Calculated properties

When HfWSi in Pnma is calculated with LAK, the density of states N(E) averaged over approximately E<sub>F</sub> ± 0.4 eV is 0.346 states/eV per atom. We ran DFT-PBEsol on a neutral I vacancy in Ba4Se2IBr in P2/m (32-atom cell) and found that its density of states N(E) averaged over approximately E<sub>F</sub> ± 0.4 eV is 0.481 states/eV per atom. When a neutral Sn vacancy in Y<sub>5</sub>Ga<sub>2</sub>Sn in Fmmm (32-atom supercell) is calculated with r2SCAN+SOC, the density of states N(E) averaged over approximately E<sub>F</sub> ± 0.4 eV is 0.964 states/eV per atom. When Re substituting for Si in Ni3Si in Pm-3m (25% Re) is calculated with DFT-PBEsol, the density of states N(E) averaged over approximately E<sub>F</sub> ± 0.4 eV is 0.789 states/eV per atom. We ran HISS on Sb substituting for Ti in A15 Ti3Ir in Pm-3n (1 in 24) and found that its density of states N(E) averaged over approximately E<sub>F</sub> ± 0.4 eV is 0.630 states/eV per atom. When a neutral Ba interstitial in Ba2NiO4 in I4/mmm (35-atom cell) is calculated with DFT-r2SCAN, the density of states N(E) averaged over approximately E<sub>F</sub> ± 0.4 eV is 0.449 states/eV per atom. When a vanadium-for-W substitution in alpha-tungsten diphosphide (8.33% V-doped) is calculated with DFT-r2SCAN, the density of states N(E) averaged over approximately E<sub>F</sub> ± 0.4 eV is 0.322 states/eV per atom. We ran DFT-PBEsol on a neutral Sc interstitial in Sc3Ge2 in R-3 (30-atom cell) and found that its density of states N(E) averaged over approximately E<sub>F</sub> ± 0.4 eV is 0.812 states/eV per atom. We ran DFT-r2SCAN on Au8Zn2Sn in C2/m and found that its density of states N(E) averaged over approximately E<sub>F</sub> ± 0.4 eV is 0.254 states/eV per atom. When Pb substituting for Al (next to 1 N) in In3Al2N4As in Cm (1 in 6) is calculated with r2SCAN+SOC, the density of states N(E) averaged over approximately E<sub>F</sub> ± 0.4 eV is 0.106 states/eV per atom. We ran SG4 on Ru<sub>2</sub>Si in Pnma and found that its density of states N(E) averaged over approximately E<sub>F</sub> ± 0.4 eV is 0.794 states/eV per atom. We ran optB88-vdW on Ni substituting for Zn in SrPtZn in P-6m2 (1 in 8) and found that its density of states N(E) averaged over approximately E<sub>F</sub> ± 0.4 eV is 0.449 states/eV per atom. We ran HSE06+D3(BJ) on TaMoS<sub>3</sub>Se in R3m and found that its density of states N(E) averaged over approximately E<sub>F</sub> ± 0.4 eV is 0.306 states/eV per atom. When As$_{S}$ (next to 1 Mo and 2 Re) in ReMo$_2$NbS$_8$ in No. 25 (1 in 16) is calculated with rVV10, the density of states N(E) averaged over approximately E<sub>F</sub> ± 0.4 eV is 0.323 states/eV per atom. We ran DFT-r2SCAN on a neutral Ba vacancy (9-fold site) in Ba<sub>2</sub>AlTe<sub>4</sub> in P2<sub>1</sub>/m (28-atom supercell) (remark: doubtful) and found that its density of states N(E) averaged over approximately E<sub>F</sub> ± 0.4 eV is 0.036 states/eV per atom. We ran DFT (LDA) on SrCaIrRh<sub>3</sub> in R3m and found that its density of states N(E) averaged over approximately E<sub>F</sub> ± 0.4 eV is 1.172 states/eV per atom.